CaB<sub>4</sub>O<sub>7</sub> [Cmcm] | PBEsol (remark: without LO-TO splitting) | highest zone-center phonon frequency 1220 cm⁻¹
PdCo<sub>2</sub>PtSn<sub>2</sub> [P3m1] | PBEsol (remark: without LO-TO splitting) | highest zone-center phonon frequency 223 cm⁻¹
Sc<sub>2</sub>Se<sub>3</sub> [R-3] | SevenNet-l3i5 (machine-learned potential) (remark: without LO-TO splitting) | highest zone-center phonon frequency 296 cm⁻¹
V<sub>4</sub>FeIr<sub>5</sub> [P4/mmm] | MACE-MPA-0 (machine-learned potential) (remark: without LO-TO splitting) | highest zone-center phonon frequency 273 cm⁻¹
Nb3Ta2Mo4 [P-3m1] | MACE-MPA-0 (machine-learned potential) (remark: without LO-TO splitting) | highest zone-center phonon frequency 229 cm⁻¹
CrCo<sub>5</sub> [Cmmm] | MACE-MPA-0 (machine-learned potential) (remark: without LO-TO splitting) | highest zone-center phonon frequency 226 cm⁻¹
AgAuSrO2 [C2/c] | PBEsol (remark: without LO-TO splitting) | highest zone-center phonon frequency 557 cm⁻¹
LaY<sub>2</sub>Co<sub>4</sub>Sn<sub>2</sub> [C2/m] | SevenNet-l3i5 (machine-learned potential) (remark: without LO-TO splitting) | highest zone-center phonon frequency 242 cm⁻¹
Pb<sub>4</sub>MgS<sub>3</sub>Se<sub>2</sub> [I4mm] | PET-OMat-S (machine-learned potential) (remark: without LO-TO splitting) | highest zone-center phonon frequency 261 cm⁻¹
Ag<sub>3</sub>AlB<sub>8</sub> [P6/mmm] | PBEsol (remark: without LO-TO splitting) | highest zone-center phonon frequency 813 cm⁻¹
RbKS<sub>5</sub> [Cm] | MACE-MPA-0 (machine-learned potential) (remark: without LO-TO splitting) | highest zone-center phonon frequency 470 cm⁻¹
CaLaCo<sub>4</sub>Ge<sub>4</sub> [P4/mmm] | PET-OMat-S (machine-learned potential) (remark: without LO-TO splitting) | highest zone-center phonon frequency 283 cm⁻¹
Cs<sub>2</sub>RbLaF<sub>6</sub> [Fm-3m] | BLYP (remark: without LO-TO splitting) | highest zone-center phonon frequency 457 cm⁻¹
Li<sub>2</sub>Ba<sub>2</sub>AsBi [P-6m2] | PBEsol (remark: without LO-TO splitting) | highest zone-center phonon frequency 368 cm⁻¹
RbMg<sub>2</sub>Zn<sub>2</sub>Bi<sub>3</sub> [R-3m] | PET-MAD-S 1.6 (machine-learned potential) (remark: without LO-TO splitting) | highest zone-center phonon frequency 295 cm⁻¹
Zr<sub>2</sub>CoNiSi<sub>2</sub> [C2/m] | PBEsol (remark: without LO-TO splitting) | highest zone-center phonon frequency 411 cm⁻¹